In experiments on unstrained Cl1 Na1 (cubic, Fm-3m), a = 5.64 Å. In experiments on unstrained Cl1 Na1 (rock salt, Fm-3m), the density is 2.17 g/cm³.
Q: What does PBEsol give for Cl1 Na1 (+1.5% uniaxial strain along [111])?
A: The lattice parameter along the a axis is 5.606 Å, the mass density is 2.204 g cm⁻³, the average nearest-neighbour interatomic distance is 2.803 Å, the shortest Cl nearest-neighbour distance is 2.803 Å, the longest Cl bond length in the first coordination shell is 2.803 Å and the mean lateral strain ε$_{lat}$ is -0.445 %.

Task: estimate the PBE result for In3 O6 Sc1 in R3.
Answer: C$_{33}$ 199.8 GPa, C$_{44}$ 59.41 GPa, Poisson's ratio from the Hill-averaged bulk and shear moduli 0.320, longitudinal sound speed in the polycrystalline material 6.174 km/s, aggregate shear-wave velocity V$_S$ 3.178 km/s and elastic Debye temperature θ$_D$ 449.2 K